We ran PBEsol on Mo3TlTe3 (P63/m) (-2.4% uniaxial strain along [0001], other dimensions held) and found that its average nearest-neighbor distance ⟨d_NN⟩ is 2.841 Å, its minimum first-shell distance around Te is 2.822 Å and its distance from tellurium to the furthest atom in its first coordination sphere is 2.829 Å.
When KCdSb (P4/nmm) (+3% biaxial strain in the (001) plane, other dimensions held) is calculated with PBEsol, the average nearest-neighbor distance ⟨d_NN⟩ is 3.201 Å, the minimum first-shell distance around Sb is 2.981 Å and the distance from antimony to the furthest atom in its first coordination sphere is 2.981 Å.